Simulation summary

We ran DFT-r2SCAN on N on C's site next to O on C's site in 4H-SiC in P63mc (on the hexagonal site of C and the hexagonal site of C, net spin 0 μB at charge +3 and 1 μB at charge +2) (remark: the pair isn't bound at some charges; such barriers missed their lab check, and real ones can be far lower) and found that its classical hole capture barrier at charge +2 from the configuration coordinate diagram is 0.01 eV. When CH<sub>3</sub>OH(ad) → CH<sub>3</sub>O(ad) + H(ad) on EtCp/Ir(111) (EtCp precoverage 1.9 × 10¹⁴ cm⁻²) (1.61 nm² cell) is calculated with harmonic transition-state theory on RPBE//rev-vdW-DF2 (remark: the reactant is unbound in this method, so this means little), the log10 of the forward rate constant in s⁻¹ at 200 °C is 2.5, the log10 of the forward rate constant in s⁻¹ at 300 °C is 4.1 and the log10 of the forward rate constant in s⁻¹ at 400 °C is 5.2. When a free-standing 1.93 nm thick (0001) film of hexagonal IrAl<sub>3</sub> in P6<sub>3</sub>/mmc (15 atomic layers, both faces Al-terminated and cut 1.32 Å above the next Al/Ir layer, 300 K, current along [11-20]) is calculated with PBEsol on rescaled r2SCAN geometries (remark: not checked against measurements), the ballistic Landauer conductance per width is 8.81 G₀/nm, the ballistic conductance per unit cross-sectional area is 0.353 ×10¹⁵ S/m², the Sharvin conductance per unit area relative to the bulk value is 1.32, the CRTA conductivity divided by the bulk value at identical τ is 1.37 and the percentage of ballistic conductance carried by majority-spin electrons is 61 %. When a Zn atom (bonded to 4 O; 2.51 Å from the defect) at interstitial H (charge +1; as a hydroxyl; nearest metals Ga at 2.4 Å, Zn at 2.5 Å, Zn at 2.6 Å, Zn at 2.8 Å and Ga at 2.9 Å) in amorphous gallium zinc oxide with an atomic Ga:Zn ratio of 1:2 is calculated with DFT-r2SCAN (remark: not checked against measurements; a learned potential made the glass; includes a lasting rearrangement of the glass; without the cell's charged background, about 0.2 eV higher per unit of positive charge; with the core hole its sign may differ), the initial-state contribution to the Zn 1s binding energy shift from the average over Zn atoms in the defect-free film is 0.07 eV and the Zn 1s binding energy shift without final-state effects, relative to the same atom in the absence of the defect is 0.01 eV. We ran DFT-r2SCAN on an O atom (bonded to 2 In, 1 Ga and 1 Zn; 3.25 Å from the defect) at an O vacancy (charge 0; the missing O was bonded to 1 In and 3 Zn; nearest metals In at 1.8 Å, Zn at 1.9 Å, Zn at 2.1 Å, Zn at 2.7 Å and Zn at 3.7 Å) in amorphous In-Ga-Zn oxide (In:Ga:Zn = 5:1:6) (remark: such values missed their lab check; a learned potential made the glass) and found that its nuclear quadrupole coupling constant C_Q of ¹⁷O is 2.67 MHz and its quadrupolar asymmetry is 0.76. We ran a mean-field microkinetic model on optB88-vdW//rev-vdW-DF2 (worse than guessing on published processes) on thermal ALD of CuAl2 on Al/Cu-terminated θ-CuAl2(101) from [CuI]3, then AlH3(N(CH3)3) (doses: 10 Pa for 2 s then 100 Pa for 10 s, with 5 s purges) (remark: this model missed its lab check; growth may be false or begin too cold, as the functionals may put it too far downhill; growth from the precursor alone may be false; some by-products' volatility is assumed; saturation is unsure, as dense layers rebuild the surface; unlimited, CVD-like growth from an endless supply of gas, off the film's composition, with solid CuI favoured; the amount may depend on the film's assumed reach; the co-reactant alone keeps depositing its own metal) and found that its net Al growth per cycle at 200 °C is 73000 atoms/nm² and its net Cu growth per cycle at 200 °C is 520 atoms/nm². We ran rev-vdW-DF2 on gaseous Os(tfac)2(CO)2 (from the crystal with space group P-1, 2 formula units per primitive cell, hypothetical packing copied from the Ru analogue, an ordered model of a disordered crystal) and found that its lowest normal-mode frequency (harmonic) is 18 1/cm. When the band of the wag of CH2 bonded to two C (one mode per cell) at the reacting site after the step N-H* + Si(nPr)(OMe)3 → N-Si(nPr)(OMe)2* + MeOH on β-Si3N4(0001) with 6.0 NH2 and 6.0 NH per nm² (1.5 nm² cell) is calculated with DFT-PBEsol (remark: such values missed their lab check in r2SCAN+rVV10; the product may have lower forms), the harmonic frequency is 1300 1/cm. We ran PBE0-D3(BJ)//ωB97X-D3(BJ) on the entrance-channel complex of the gas-phase WO(NH<sub>2</sub>)<sub>3</sub>Cl + NH<sub>3</sub> → WO(NH<sub>2</sub>)<sub>4</sub> + HCl protolysis (singlet) (remark: not checked against measurements) and found that its H<sub>rel</sub> (298 K, separated reactants as zero) is -35.8 kJ mol⁻¹. When atomic N adsorbed on fluorinated bixbyite Y2O3(111), with 9.3 F per nm² (coverage 0.52 per nm²) is calculated with rev-vdW-DF2//r2SCAN+rVV10 (remark: not checked against measurements; one of several forms of this termination; a bond of the surface opens), the adsorbate binding energy E<sub>b</sub> (more negative = stronger binding) is -1.90 eV and the adsorption energy referenced to half a gas-phase N<sub>2</sub> molecule is 3.25 eV. When the exit-channel complex of the gas-phase WHBr<sub>4</sub> + AlH<sub>3</sub> → WH<sub>2</sub>Br<sub>3</sub> + AlH<sub>2</sub>Br ligand exchange (doublet) is calculated with ωB97M-V//ωB97X-D3(BJ) (ωB97X-V for some structures) (remark: not checked against measurements; strong spin-orbit coupling is left out), the H<sub>rel</sub> (298 K, separated reactants as zero) is -226.4 kJ mol⁻¹. When isolated Au(ads) at step B (triangular microfacet) of Os(0001) is calculated with transition-state theory on RPBE with r2SCAN+rVV10's prefactor (remark: the same calculation in r2SCAN+rVV10 missed its lab check on barriers; only a scale, as the barrier is under 3 kT), the on-terrace surface-diffusion hopping rate per path at 250 °C is 8.4e+10 s⁻¹ and the on-terrace surface-diffusion hopping rate per path at 400 °C is 1.5e+11 s⁻¹. When ZrCp(NMe2)3 adsorbed on amorphous HfO2 with 6.7 F per nm² (coverage 0.84 per nm², intact) is calculated with r2SCAN+rVV10 (remark: one small patch, and a learned potential made the glass; the surface is metastable, as it has a lower form), the net Bader charge of the adsorbate is 0.20 e and the adsorbate-induced shift of the vacuum level is -1.35 eV. When an uncharged 180° domain wall in an SnS-type monolayer of GeSe (at +2% strain along the armchair axis with the other axis held, started between two rows, two walls per 10 cells) is calculated with DFT (LDA) (remark: not checked against measurements; the wall may be at a saddle, and functionals differ widely), the DW energy E<sub>DW</sub> (negative if the striped state is preferred) is 45.69 meV/Å, the domain wall thickness from the maximum gradient between adjacent rows is 8.8 Å and the polar displacement ratio u<sub>max</sub>/u<sub>0</sub> (peak between walls over uniform layer) is 0.93. When the reaction Al* + 3 F* + SiI4(g) → Al vacancy + AlF2I(g) + SiFI3(g) at a top Al atom (originally bonded to 6 F) on 6-fold site of α-AlF<sub>3</sub>(01-12) (1.92 nm² cell) is calculated with RPBE//r2SCAN+rVV10 (remark: r2SCAN+rVV10 missed its lab check on which materials etch), the energy of the overall reaction per atom removed is 3.11 eV. We ran DD-PBE0 on HSE06 geometries on a silver dopant on a zinc site next to a nitrogen dopant on an oxygen site in ZnO (zinc monoxide) (charge +3, spin 1/2, about Cs symmetry, nucleus: Zn with 3 O at 1.89 to 1.93 Å, 2.82 Å from the atom with the most spin, mean of 2 alike) and found that its C<sub>Q</sub>(⁶⁷Zn) is 55.0 MHz and its net spin within the atom's Voronoi cell is 0.009 electrons.